Calculated properties

We ran r2SCAN+rVV10 on the (011̄3) facet of trigonal Cu3 Se4 (P3̄m1, trigonal) and found that its E_vac − E_F is 5.36 eV.

When the (0001) facet of trigonal Ge6 Li1 Rh3 (P3̄m1, trigonal) is calculated with r2SCAN meta-GGA, the E_vac − E_F is 3.45 eV.

We ran DFT (PBEsol) on the (112) facet of orthorhombic Rh1 Y1 Zr1 (Pnma, orthorhombic) and found that its E_vac − E_F is 3.56 eV.

We ran r2SCAN meta-GGA on the (303̄2) facet of hexagonal B5 Be1 Ti3 (P6̄2m, hexagonal) and found that its E_vac − E_F is 4.27 eV.

When the (001) surface of LiLaMg2 (P4/nmm) (another cut) is calculated with r2SCAN meta-GGA, the E_vac − E_F is 2.96 eV.

We ran r2SCAN meta-GGA on the (101̄0) facet of hexagonal Ba1 Pt5 (P6/mmm, hexagonal) and found that its E_vac − E_F is 3.00 eV.

When the (100) facet of orthorhombic Lu3 S4 (Cmmm, orthorhombic) is calculated with r2SCAN meta-GGA, the E_vac − E_F is 3.54 eV.

When the (103) facet of tetragonal Ba2 Bi1 F2 (I4/mmm, tetragonal) is calculated with r2SCAN+rVV10, the E_vac − E_F is 3.12 eV.

We ran r2SCAN meta-GGA on the (111) facet of cubic Ge3 Nb12 Sn1 (Fm3̄, cubic) and found that its E_vac − E_F is 3.88 eV.

When the (131) facet of orthorhombic Cu1 Si2 Y1 (Cmcm, orthorhombic) is calculated with r2SCAN+rVV10, the E_vac − E_F is 4.36 eV.

When the (111) facet of tetragonal Ga2 Nb1 V1 Zn4 (P4/mmm, tetragonal) is calculated with r2SCAN meta-GGA, the E_vac − E_F is 4.35 eV.

We ran r2SCAN meta-GGA on the (011̄8) facet of rhombohedral Ca1 N2 O2 Y3 (R3̄m, rhombohedral) and found that its E_vac − E_F is 2.47 eV.

When the (001) surface of Nb3W (Cmme) is calculated with r2SCAN meta-GGA, the E_vac − E_F is 4.65 eV.

When the (112̄2) facet of hexagonal Ge3 Ta2 Zr3 (P6₃/mcm, hexagonal) is calculated with r2SCAN meta-GGA, the E_vac − E_F is 3.86 eV.

When the (0001) facet of rhombohedral copper monosulfide (CuS) (R3̄m, rhombohedral) is calculated with r2SCAN meta-GGA, the E_vac − E_F is 5.75 eV.

When the (101̄2) facet of hexagonal scandium arsenide (ScAs) (P6₃/mmc, hexagonal) is calculated with r2SCAN meta-GGA, the E_vac − E_F is 4.04 eV.

We ran DFT (PBEsol) on the (103) facet of orthorhombic In1 Ni2 P1 (Pmmn, orthorhombic) (spin-paired calculation) and found that its E_vac − E_F is 4.53 eV.

We ran r2SCAN meta-GGA on the (101) facet of tetragonal Fe1 Ga1 (P4/mmm, tetragonal) and found that its E_vac − E_F is 4.62 eV.

When the (051) facet of orthorhombic Pt2 Ta1 (Immm, orthorhombic) is calculated with r2SCAN meta-GGA, the E_vac − E_F is 5.01 eV.

We ran r2SCAN meta-GGA on the (110) facet of orthorhombic Ga3 Rh1 (Cmcm, orthorhombic) and found that its E_vac − E_F is 4.41 eV.

When the (010) facet of orthorhombic Cu4 Se1 Te5 (Pmmn, orthorhombic) is calculated with r2SCAN meta-GGA, the E_vac − E_F is 4.68 eV.

When the (0001) facet of hexagonal Bi2 Rh3 Y1 (P6/mmm, hexagonal) is calculated with r2SCAN+rVV10, the E_vac − E_F is 4.12 eV.

When the (110) facet of cubic Cu2 Li1 Sn1 (Fm3̄m, cubic) is calculated with r2SCAN meta-GGA, the E_vac − E_F is 4.20 eV.

We ran r2SCAN meta-GGA on the (100) facet of monoclinic Al1 Ga1 Si2 Tc2 (C2, monoclinic) and found that its E_vac − E_F is 4.59 eV.

When the (110) surface of Y5Zr6NbN12 (P4/mmm) is calculated with DFT (PBEsol), the E_vac − E_F is 2.32 eV.

We ran r2SCAN meta-GGA on the (221) facet of cubic Al1 Nb6 Pt1 (Pm3̄, cubic) and found that its E_vac − E_F is 3.92 eV.

We ran r2SCAN+rVV10 on the (112) surface of Pt8Te (I4/mmm) and found that its E_vac − E_F is 5.03 eV.

When the (211) surface of MgHfGa2 (P4/mmm) is calculated with DFT (PBEsol), the E_vac − E_F is 3.85 eV.

When the (100) facet of C15 Laves phase BaPd₂ (Fd3̄m, cubic) is calculated with r2SCAN+rVV10, the E_vac − E_F is 2.85 eV.

We ran r2SCAN meta-GGA on the (102) surface of PbTh2O2 (I4/mmm) and found that its E_vac − E_F is 2.92 eV.

We ran r2SCAN meta-GGA on the (101) facet of monoclinic N5 Nb1 Ti4 (C2/m, monoclinic) and found that its E_vac − E_F is 2.82 eV.

We ran r2SCAN meta-GGA on the (102) facet of tetragonal Co1 Ni1 Si4 (I4₁/amd, tetragonal) (spin-paired calculation) and found that its E_vac − E_F is 5.04 eV.